Cu2BeSiSe2S2 [Amm2], 3 + 3 superlattice / DFT-r2SCAN (remark: doubtful: the cells may differ in a second way, such as a distortion that only some of them made, so their differences needn't come from the stated change) / mean Se–neighbor distance (4 nearest neighbors) 2.337 Å / mean S–neighbor distance (4 nearest neighbors) 2.234 Å
ordered RuPSe0.5S0.5 [Pc], 2 + 2 superlattice / DFT-HSE06 / mean Se–neighbor distance (4 nearest neighbors) 2.371 Å / mean S–neighbor distance (4 nearest neighbors) 2.310 Å